r2SCAN gives the metal atom (of those within 4 Å) whose 1s level changes most at interstitial H (charge +1) in amorphous 1:1:4 indium-gallium-zinc oxide (remark: such values missed their lab check; a learned potential made the glass; some sites include a lasting rearrangement of the glass) a mean absolute ⁶⁷Zn quadrupolar coupling constant C_Q over 8 sites where that atom is Zn of 24.1 MHz, a smallest magnitude of C_Q = e²qQ/h for ⁶⁷Zn among 8 sites where the species is Zn of 7.1 MHz, an unsigned ⁶⁷Zn QCC (C_Q), max. over 8 Zn sites of 56.7 MHz and a SD (1σ) of abs(C_Q) for ⁶⁷Zn over 8 Zn sites of 15.1 MHz.
r2SCAN predicts that a metal with a share of the trapped electrons at interstitial H (charge -1; with two electrons trapped on metals) in a-GaZnO (Ga:Zn = 1:2) (remark: such values missed their lab check; a learned potential made the glass; some sites may ionize in a larger cell; some sites include a lasting rearrangement of the glass; most sites are probably less stable than at charge +1) has a mean absolute ⁶⁷Zn quadrupolar coupling constant C_Q over 9 sites where that atom is Zn of 24.4 MHz, a smallest magnitude of C_Q = e²qQ/h for ⁶⁷Zn among 9 sites where the species is Zn of 16.9 MHz, an unsigned ⁶⁷Zn QCC (C_Q), max. over 9 Zn sites of 40.8 MHz, a SD (1σ) of abs(C_Q) for ⁶⁷Zn over 9 Zn sites of 6.9 MHz, an average magnitude of C_Q(⁷¹Ga) over 5 such Ga sites of 20.1 MHz and a lower end of the range of unsigned ⁷¹Ga quadrupole couplings C_Q at 5 such gallium sites of 15.7 MHz.
r2SCAN predicts that the nearest metal to an H on metal at interstitial H (charge -1) in a-InGaZnO$_4$ (cooling rate 3 K/ps) (remark: such values missed their lab check; a learned potential made the glass; most sites include a lasting rearrangement of the glass; most sites probably have a lower form) has a mean absolute ⁶⁷Zn quadrupolar coupling constant C_Q over 15 sites where that atom is Zn of 19.2 MHz, a smallest magnitude of C_Q = e²qQ/h for ⁶⁷Zn among 15 sites where the species is Zn of 5.9 MHz, an unsigned ⁶⁷Zn QCC (C_Q), max. over 15 Zn sites of 36.1 MHz, a SD (1σ) of abs(C_Q) for ⁶⁷Zn over 15 Zn sites of 9.8 MHz, a size of the quadrupole coupling C_Q of ⁶⁷Zn (mean over the 10 sites where it's bonded to 3 O and 1 H) of 19.8 MHz and a size of the quadrupole coupling C_Q of ⁶⁷Zn (mean over the 5 sites where it's bonded to 4 O and 1 H) of 18.0 MHz.
r2SCAN gives the metal atom (of those within 4 Å) whose 1s level changes most at an O vacancy (charge +2) in a-GaZnO (Ga:Zn = 1:1) (remark: such values missed their lab check; a learned potential made the glass; some sites include a lasting rearrangement of the glass) a mean absolute ⁶⁷Zn quadrupolar coupling constant C_Q over 6 sites where that atom is Zn of 38.7 MHz, a smallest magnitude of C_Q = e²qQ/h for ⁶⁷Zn among 6 sites where the species is Zn of 15.6 MHz, an unsigned ⁶⁷Zn QCC (C_Q), max. over 6 Zn sites of 55.6 MHz, a SD (1σ) of abs(C_Q) for ⁶⁷Zn over 6 Zn sites of 16.9 MHz, a size of the quadrupole coupling C_Q of ⁶⁷Zn (mean over the 3 sites where it's bonded to 3 O) of 53.4 MHz and a size of the quadrupole coupling C_Q of ⁶⁷Zn (mean over the 3 sites where it's bonded to 4 O) of 24.1 MHz.
r2SCAN predicts that the metal atom (of those within 4 Å) whose 1s level changes most at an O vacancy (charge +2) in amorphous 2:1:3 indium-gallium-zinc oxide (remark: such values missed their lab check; a learned potential made the glass; some sites include a lasting rearrangement of the glass) has a mean absolute ⁶⁷Zn quadrupolar coupling constant C_Q over 4 sites where that atom is Zn of 35.4 MHz, a smallest magnitude of C_Q = e²qQ/h for ⁶⁷Zn among 4 sites where the species is Zn of 17.1 MHz, an unsigned ⁶⁷Zn QCC (C_Q), max. over 4 Zn sites of 55.6 MHz and a SD (1σ) of abs(C_Q) for ⁶⁷Zn over 4 Zn sites of 15.8 MHz.
HSE06 on r2SCAN geometries predicts that the metal atom (of those within 4 Å) whose 1s level changes most at interstitial H (charge +1) in amorphous 4:2:3 indium-gallium-zinc oxide (remark: such values missed their lab check; a learned potential made the glass; some sites include a lasting rearrangement of the glass) has a mean absolute ⁶⁷Zn quadrupolar coupling constant C_Q over 11 sites where that atom is Zn of 23.6 MHz, a smallest magnitude of C_Q = e²qQ/h for ⁶⁷Zn among 11 sites where the species is Zn of 11.0 MHz, an unsigned ⁶⁷Zn QCC (C_Q), max. over 11 Zn sites of 40.9 MHz and a SD (1σ) of abs(C_Q) for ⁶⁷Zn over 11 Zn sites of 9.7 MHz.
HSE06 on r2SCAN geometries gives the nearest metal to an H on metal at interstitial H (charge -1) in amorphous In-Ga-Zn oxide (In:Ga:Zn = 3:1:1) (remark: such values missed their lab check; a learned potential made the glass; some sites include a lasting rearrangement of the glass; most sites probably have a lower form) a mean absolute ⁶⁷Zn quadrupolar coupling constant C_Q over 4 sites where that atom is Zn of 16.9 MHz, a smallest magnitude of C_Q = e²qQ/h for ⁶⁷Zn among 4 sites where the species is Zn of 12.6 MHz, an unsigned ⁶⁷Zn QCC (C_Q), max. over 4 Zn sites of 21.9 MHz and a SD (1σ) of abs(C_Q) for ⁶⁷Zn over 4 Zn sites of 4.4 MHz.
r2SCAN gives the nearest metal to an H on metal at interstitial H (charge -1) in amorphous In-Ga-Zn oxide (In:Ga:Zn = 5:1:6) (remark: such values missed their lab check; a learned potential made the glass; some sites include a lasting rearrangement of the glass; most sites probably have a lower form) a mean absolute ⁶⁷Zn quadrupolar coupling constant C_Q over 9 sites where that atom is Zn of 20.0 MHz, a smallest magnitude of C_Q = e²qQ/h for ⁶⁷Zn among 9 sites where the species is Zn of 9.2 MHz, an unsigned ⁶⁷Zn QCC (C_Q), max. over 9 Zn sites of 29.4 MHz and a SD (1σ) of abs(C_Q) for ⁶⁷Zn over 9 Zn sites of 7.5 MHz.
HSE06 on r2SCAN geometries gives the metal atom (of those within 4 Å) whose 1s level changes most at interstitial H (charge +1) in amorphous 2:1:1 indium-gallium-zinc oxide (remark: such values missed their lab check; a learned potential made the glass; some sites aren't minima in HSE06; some sites include a lasting rearrangement of the glass) a mean absolute ⁶⁷Zn quadrupolar coupling constant C_Q over 6 sites where that atom is Zn of 32.3 MHz, a smallest magnitude of C_Q = e²qQ/h for ⁶⁷Zn among 6 sites where the species is Zn of 9.1 MHz, an unsigned ⁶⁷Zn QCC (C_Q), max. over 6 Zn sites of 52.0 MHz and a SD (1σ) of abs(C_Q) for ⁶⁷Zn over 6 Zn sites of 19.0 MHz.
LAK on r2SCAN geometries gives the nearest metal to an H on metal at an O vacancy holding one H (charge -1; with two electrons trapped on metals) in amorphous In-Ga-Zn oxide (In:Ga:Zn = 1:1:2) (remark: such values missed their lab check; a learned potential made the glass; most sites may ionize in a larger cell; most sites include a lasting rearrangement of the glass; most sites are probably less stable than at charge +1) a mean absolute ⁶⁷Zn quadrupolar coupling constant C_Q over 7 sites where that atom is Zn of 23.1 MHz, a smallest magnitude of C_Q = e²qQ/h for ⁶⁷Zn among 7 sites where the species is Zn of 15.7 MHz, an unsigned ⁶⁷Zn QCC (C_Q), max. over 7 Zn sites of 37.9 MHz and a SD (1σ) of abs(C_Q) for ⁶⁷Zn over 7 Zn sites of 7.6 MHz.
r2SCAN gives the nearest metal to an H on metal at an O vacancy holding one H (charge +1) in a-GaZnO (Ga:Zn = 1:5) (remark: such values missed their lab check; a learned potential made the glass; some sites include a lasting rearrangement of the glass) a mean absolute ⁶⁷Zn quadrupolar coupling constant C_Q over 4 sites where that atom is Zn of 14.8 MHz, a smallest magnitude of C_Q = e²qQ/h for ⁶⁷Zn among 4 sites where the species is Zn of 11.0 MHz, an unsigned ⁶⁷Zn QCC (C_Q), max. over 4 Zn sites of 17.1 MHz and a SD (1σ) of abs(C_Q) for ⁶⁷Zn over 4 Zn sites of 2.6 MHz.